Calculated properties

At the DFT (PBE) level, a neutral Ge vacancy (site 2 of 5) in ordered Si0.125Ge0.875 in #38 (32-atom supercell, Si-rich conditions) (remark: doubtful) shows an E_f of 2.31 eV.

At the DFT (PBEsol) level, the Zr2N (100) surface in #136 (d_slab = 5.4 Å) shows an E_vac − EF of 3.46 eV.

At the DFT (r2SCAN) level, Ti2PtPdSi2 in #31 shows a calculated HOMO-LUMO gap of 0.000 eV.

At the DFT (PBEsol) level, a neutral Ga vacancy in InGaAl2O6 in R3 (40-atom cell) shows a total magnetic moment per cell of 2.999 Bohr magnetons and a maximum site-projected spin moment of 0.338 Bohr magnetons.

According to DFT (r2SCAN), the PdNiGe (100) surface in #31 (d_slab = 5.8 Å) (remark: doubtful: it includes the strain energy of another functional's geometry) has a surface energy γ of 1.43 J m⁻².

At the DFT (LDA) level, an isolated sheet of HfSSe in #156 (1 ML) (remark: doubtful) shows an electron affinity (EA) of 5.39 eV.

At the WC level, MnBi2S4 in #166 shows a calculated band gap of 0.72 eV.

At the WC level, a film with its surfaces parallel to the (010) planes of FeB (iron monoboride) (roughly 7 Å in thickness, outermost Fe sites occupied by Mn) shows a near-Fermi-level density of states (DOS, window half-width ≈ 0.2 eV) of 0.710 states/eV per atom, an electron spin polarization in an energy window around EF of -36.75 % and a maximum site-projected spin moment of 2.677 Bohr magnetons.